According to hybrid DFT (HSE06), AlSiP (P3m1) has a valence band complexity factor Nv*K* from HSE06 of 1.8, a hole mass mh along the lowest-mass direction with the HSE06 hybrid functional of 0.49 m_0, a smallest HSE06-calculated vertical energy distance from the hole band to the next band near the VB edge of 0.03 eV, an assured HSE06 complexity factor for holes of 1.8 and an assured HSE06 hole DOS effective mass of 1.08 m_0.
At the hybrid DFT (HSE06) level, AlBeAsSe (R3m) shows a valence band complexity factor Nv*K* from HSE06 of 1.2, a hole mass mh along the lowest-mass direction with the HSE06 hybrid functional of 0.31 m_0, a largest eigenvalue of the HSE06 hole effective mass tensor of 2.01 m_0, a smallest HSE06-calculated vertical energy distance from the hole band to the next band near the VB edge of 0.16 eV, an assured HSE06 complexity factor for holes of 1.2 and an assured HSE06 hole DOS effective mass of 0.50 m_0.
According to hybrid DFT (HSE06), Ga2MgN2 (P3m1) has a valence band complexity factor Nv*K* from HSE06 of 22.6, a hole mass mh along the lowest-mass direction with the HSE06 hybrid functional of 0.31 m_0, a largest eigenvalue of the HSE06 hole effective mass tensor of 5.19 m_0, a smallest HSE06-calculated vertical energy distance from the hole band to the next band near the VB edge of 0.30 eV, an assured HSE06 complexity factor for holes of 22.6 and an assured HSE06 hole DOS effective mass of 6.64 m_0.
At the hybrid DFT (HSE06) level, Al2MgGeSe2 (I-4m2) shows a valence band complexity factor Nv*K* from HSE06 of 33.1, a hole mass mh along the lowest-mass direction with the HSE06 hybrid functional of 0.32 m_0, a smallest HSE06-calculated vertical energy distance from the hole band to the next band near the VB edge of 0.12 eV, an assured HSE06 complexity factor for holes of 4.2 and an assured HSE06 hole DOS effective mass of 1.36 m_0.